The etch step (*O)2SiF2 + CF2(g) → (*O)SiF2-CF2-*O (CF2 inserting into the Si-O back bond; once the site has reacted with 1 HF) on a-SiO2 with 4.1 F atoms/nm² (initial bond lengths of one Si at the site: Si–F 1.56, 1.57 Å and Si–O 1.60, 1.60 Å, 1.60 Å bond cleaved, 1.45 nm² cell) was studied in rev-vdW-DF2//r2SCAN+rVV10 (remark: not checked against measurements; an adsorbed atom ends beneath the surface; one patch of a glass that a learned potential made; one site of one small amorphous model; the surface is metastable, as it has a lower form), where its reaction energy from separated reactants to product at the most favorable site found equals -1.07 eV.

Within optB88-vdW on rev-vdW-DF2 geometries, an ordered monolayer of the carboxylic acid C7H5F9O2 (R-COOH → RCOO* + ½ H2, R = 1H,1H,2H,2H-perfluorohexyl) on bare Rh(111) substrate (remark: this kind of calculation missed its lab check) is found to have a most stable coverage by energy per molecule (among 2.3, 2.68 and 3.22) of 3.22 molecules/nm².

Cl on O's site next to F on O's site in monoclinic ZrO2 (P21/c) (charge 0, on the O site with 3 Zr at 2.05 to 2.16 Å, atom: Zr with 5 O at 2.11 to 2.26 Å, 1 F at 2.32 Å and 1 Cl at 2.46 Å, 2.3 Å from the defect) was studied in r2SCAN ΔSCF (remark: such values missed their lab check, which had only other elements), where its binding-energy shift of the Zr 3d photoemission peak from its position in the defect-free material equals -2.15 eV, its Zr 3d initial-state CLS vs. defect-free bulk equals -0.91 eV and its final-state contribution to the Zr 3d core-level shift relative to the perfect crystal equals -1.24 eV.

Within r2SCAN+rVV10, the etch step *NH + HBr(g) → Br (held as an anion, near the surface but with no covalent bond to it) + *NH-H (HBr splitting its H-Br bond) on GaN(10-10), with one NH2 on each top Ga and one H on each top N (0.99 nm² cell) (remark: the saddle covers only a later part of the step; the saddle may be that of another motion; charges from the smooth valence density) is found to have an atoms-in-molecules charge on the reacting gallium atom in the transition structure of 1.62 e, an atoms-in-molecules charge on the reacting nitrogen atom in the transition structure of -1.58 e, an atoms-in-molecules charge on the reacting bromine atom in the transition structure of -0.70 e and an atoms-in-molecules charge on the reacting hydrogen atom in the transition structure of 0.47 e.

A Cl atom (bonded to Al, and to Al of the surface; Cl-Al 2.61 Å, Cl-surface Al 2.18 Å) of intact adsorbed AlCl3 on bare a-Al2O3 (θ = 0.90 nm⁻²) was studied in r2SCAN ΔSCF on r2SCAN+rVV10 geometries (remark: not checked against measurements; one small patch, and a learned potential made the glass; partly dissociated, with a bond stretched by over 18%; a bond of the surface opens), where its Cl 2p3/2 binding energy shift relative to Cl bonded to Al in gas-phase AlCl3 equals -0.93 eV, its initial-state component of the Cl 2p3/2 binding energy shift with respect to Cl bound to Al in gaseous AlCl3 equals 0.11 eV and its core-hole screening part of the Cl 2p3/2 CLS relative to Cl bonded to Al in an isolated AlCl3 molecule equals -1.04 eV.

Mo substituting for Al at the Σ3 (111)[1-10] symmetric tilt grain boundary in CsCl-type NiAl (1.76 solute atoms per nm²) was studied in GGA-PBEsol (remark: not checked against measurements), where its segregation energy at the most favorable site relative to the corresponding bulk NiAl site, negative if segregating equals -0.74 eV.

The band of the N-H stretch of NH bonded to two Hf and Mo (one mode per cell) at the reacting site after the step N-H* + MoO2Cl2 → N-MoO2Cl* + HCl on amine-functionalized monoclinic HfO2(001) (3.8 bridging NH2 per nm², 3.8 bridging OH per nm²) (cell area 1.1 nm²) was studied in GGA-PBEsol (remark: not checked against measurements; the product may have lower forms; rough, from few k-points), where its sum of the two in-plane components of the infrared intensity per cell equals 33 km/mol.

Within r2SCAN+rVV10, a freestanding (0001)-oriented α-Al2O3 (corundum structure, R-3c) film 7 cation layers thick (Ga-doped, 1 Ga for Al per 78 Å² cell, dopants in the topmost cation plane, bare, 2 × 2 lateral supercell, indexing cell 4.8 × 4.8 × 13.0 Å) (remark: not checked against measurements) is found to have an average bond-vector change from doping in cation layer 7, counting from the doped side of 0.00 Å.

Within r2SCAN with half a core hole, an O atom (neighbours Ga at 1.85 Å (which has 4 O), Ga at 1.87 Å (4 O), In at 2.28 Å (6 O); 2.49 Å from the defect) at an O vacancy (charge 0; the missing O was bonded to 2 Ga and 1 Zn; nearest metals Ga at 1.6 Å, Zn at 1.7 Å, Ga at 2.2 Å, Ga at 2.6 Å and In at 3.3 Å) in amorphous In-Ga-Zn oxide (In:Ga:Zn = 1:4:1) (remark: such values missed their lab check; a learned potential made the glass) is found to have a shift in the O K-edge absorption threshold with respect to the same atom without the defect of -0.37 eV and an E_centroid(with defect) − E_centroid(without defect) for the same atom's O K-edge absorption of -0.34 eV.

Within binary-encounter-Bethe (BEB) theory on G0W0 levels//ωB97X-D3(BJ), gaseous Sn(SiH3)4 (name: tetrakis(silyl)tin) (remark: not checked against measurements) is found to have a 70 eV total electron ionisation (EI) cross-section of 23.3 Å², a 100 eV total electron ionisation (EI) cross-section of 21.3 Å², a 200 eV total electron ionisation (EI) cross-section of 15.3 Å², a 500 eV total electron ionisation (EI) cross-section of 8.33 Å² and a 1000 eV total electron ionisation (EI) cross-section of 4.89 Å².

Hf(NH)Br4* → HfBr4* + NH* on Hf/N-terminated HfN(100) was studied in harmonic transition-state theory on optB88-vdW//rev-vdW-DF2 (remark: the same calculation in rev-vdW-DF2 missed its lab check on barriers; the saddle has no imaginary mode on a rigid slab; the barrier may be too low, as DFT didn't follow the whole path), where its log10 of the rate constant of the forward reaction in s⁻¹ at 200 °C equals -8.7, its log10 of the rate constant of the forward reaction in s⁻¹ at 300 °C equals -5.0, its log10 of the rate constant of the forward reaction in s⁻¹ at 400 °C equals -2.5 and its log10 of the reverse rate coefficient in s⁻¹ per surface site at 300 °C, for unit coverages of the reacting species equals 2.9.

the fcc Ir Σ3(112)[1-10] symmetric tilt GB with Mn solute (substitutional (Ir replaced), solute loading 5.52 atoms per nm²) was studied in GGA-PBEsol, where its magnetic moment at the Mn solute site equals 2.65 μB.

Within r2SCAN+rVV10, the reaction In(CH3)2* → InCH3* + CH3* (decomposition of an adsorbed fragment; the group's CH3 moves to a surface Al atom that is three or more bonds from its site, and its In atom bonds to a surface N atom that is two bonds from its site) at two bonded surface atoms (Al-H and N-In(CH3)2) on otherwise bare AlN(10-10) surface (1.23 nm² supercell) (remark: the saddle may be that of another motion; so low a frequency is only rough) is found to have a TS imaginary frequency (lower bound) of 44 cm-1.

Within LC-ωPBE-D3(BJ)/SMD//B3LYP-D4, the aqueous cleavage of the Si-As bond of SiH2(OH)-AsH2 (a cluster model of arsenic-doped silicon) by OH⁻ with N(CH3)4⁺ (3 further explicit waters, etchant at 1 mol/L, its parts already together, associative path) (remark: this method missed its lab check) is found to have a free energy of activation ΔG_act (25 °C, max. rise from reactants or any prior minimum) of 60.4 kJ mol⁻¹ and a common logarithm of the transition-state theory (TST) rate per bond per second with 1 molar pre-associated etchant at 25 °C of 2.2.

Within harmonic transition-state theory on RPBE//rev-vdW-DF2, aluminum-assisted abstraction RuCl4* + Al* → RuCl3* + AlCl* on Ru(0001) precovered with 13.8 Al per nm² (surface cell area 1.02 nm²) (remark: the surface itself rearranges; the barrier may be too low, as DFT didn't follow the whole path; may be too fast, as any rise to the separated fragments isn't counted) is found to have a log10 of the site-normalized forward rate constant in s⁻¹ at unit coverages, 200 °C of 3.6, a log10 of the site-normalized forward rate constant in s⁻¹ at unit coverages, 300 °C of 5.4 and a log10 of the site-normalized forward rate constant in s⁻¹ at unit coverages, 400 °C of 6.6.

The reaction Se-Se + HCl → Se-Cl + H-Se of one molecule with one Se-Se bond in As2Se3 glass (at one typical 2.33 Å bond, attacked Se bonded to 1 Se and 1 As, leaving Se bonded to 1 Se and 1 As at 108° to the bond) was studied in transition-state theory on r2SCAN+rVV10 (remark: not checked against measurements; a learned potential made the glass; the highest of 2 saddles; a higher saddle may lie on the way; no tunnelling or back reaction), where its common logarithm of the preexponential factor A in s⁻¹ (T = 25 °C, zero-point contribution included) equals 12.6, its log10 of the reaction rate constant k in s⁻¹ at 400 °C, starting from the molecular precursor state beside the bond equals 2.7, its log10 of the reaction rate per bond in s⁻¹ at 400 °C, in equilibrium with the gas at 1 bar equals -2.3, its common logarithm of the preexponential factor A in s⁻¹ (T = 400 °C, zero-point contribution included) equals 12.6, its log10 of the reaction rate constant k in s⁻¹ at 900 °C, starting from the molecular precursor state beside the bond equals 6.9 and its log10 of the reaction rate per bond in s⁻¹ at 900 °C, in equilibrium with the gas at 1 bar equals 1.2.

A vacancy on the Cd sublattice (VCd) in cubic cadmium telluride (μ_tot(q = -1) = 1 μB, μ_tot(q = -2) = 0 μB) was studied in HSE (remark: one charge is never the lowest (negative U); such values missed their lab check), where its accepting-mode phonon energy ħΩ for charge state -1, along the -1/-2 configuration coordinate equals 6 meV, its relaxation energy in charge state -2, from the equilibrium geometry of charge state -1 equals 0.27 eV, its S (q = -2, from the q = -1 geometry) equals 33, its accepting-mode phonon energy ħΩ for charge state -2, along the -1/-2 configuration coordinate equals 7 meV and its PL band width W(0 K) for electron capture by the -1 state equals 0.13 eV.

Within r²SCAN, an O atom (bonded to 2 In, 1 Ga and 1 Zn at 1.92 to 2.21 Å) in a-InGaZnO (In:Ga:Zn = 3:1:1) (no defects, quench #6) (remark: such values missed their lab check; a learned potential made the glass) is found to have a ¹⁷O quadrupole coupling C_Q (eQV_zz/h) of 1.75 MHz and a ηQ of 0.67.

An O atom (bonded to 4 In; 3.50 Å from the defect) at interstitial H (charge +1; as a hydroxyl; nearest metals In at 2.7 Å, In at 2.7 Å, In at 2.7 Å, In at 3.2 Å and In at 3.8 Å) in In2O3 in the amorphous phase was studied in LAK on r2SCAN geometries (remark: such values missed their lab check; a learned potential made the glass; the structure isn't a minimum in HSE06), where its ¹⁷O quadrupole coupling C_Q (eQV_zz/h) equals 2.01 MHz.

A H interstitial defect (H_i) in c-silicon was studied in r2SCAN with HSE06 band edges, where its ZPL energy for hole capture by the -1 charge state equals 0.77 eV.

An O atom (of a hydroxyl; neighbours Ga at 1.88 Å (which has 4 O), Ga at 1.94 Å (5 O); H at 0.976 Å; 0.98 Å from the defect) at interstitial H (charge +1; as a hydroxyl; nearest metals Ga at 2.5 Å, Ga at 2.5 Å, Ga at 2.8 Å, Ga at 2.9 Å and Ga at 3.2 Å) in Ga2O3 in the amorphous phase (convolved with a 1 eV broadening function, energies calibrated on the observed peak of ZnO) was studied in LAK with a full core hole on r2SCAN geometries (remark: not checked against measurements; a learned potential made the glass; includes a lasting rearrangement of the glass), where its maximum cross-section σ_max of the 1st of 2 O K-edge absorption peaks equals 1.45 Mb and its cross section at the 2nd of 2 maxima in the O K-edge NEXAFS equals 1.23 Mb.

An O atom (neighbours Ga at 1.88 Å (which has 4 O), In at 2.13 Å (5 O), In at 2.17 Å (6 O); 2.78 Å from the defect) at an O vacancy (charge +2; the missing O was bonded to 2 In, 1 Ga and 1 Zn; nearest metals In at 2.0 Å, Zn at 2.0 Å, In at 2.4 Å, Ga at 2.6 Å and Ga at 3.6 Å) in a-InGaZnO (In:Ga:Zn = 2:3:1) was studied in r2SCAN with half a core hole (remark: such values missed their lab check; a learned potential made the glass), where its shift in the O K-edge absorption threshold with respect to the same atom without the defect equals -0.55 eV and its E_centroid(with defect) − E_centroid(without defect) for the same atom's O K-edge absorption equals -0.26 eV.

Within r2SCAN ΔSCF on r2SCAN+rVV10 geometries, a Si atom (in Cl5Si2; bonded to 3 Cl and Si) of reacted Si2Cl6 (split into Cl5Si2 (on P) and Cl (on In)) on bare InP(110) (coverage 0.68 per nm²) (remark: not checked against measurements; other products may be lower) is found to have a Si 2p3/2 CLS vs. the Si site with 3 Cl and one Si as bonded neighbors in gas-phase Si2Cl6 of -1.26 eV, an initial-state Si 2p3/2 binding energy shift with respect to Si bound to 3 Cl and another Si in gaseous Si2Cl6 of 0.17 eV and a ΔBE_final-state(Si 2p3/2) vs. Si bonded to 3 Cl and Si in Si2Cl6(g) of -1.43 eV.

Within DD-RSH-CAM, Au on Ti's site in tetragonal PbTiO3 (P4mm) is found to have an Au–O nearest-neighbour bond length for charge -3 of 1.97 Å and a magnitude of the Au displacement from its lattice site for defect charge -3 of 1.05 Å.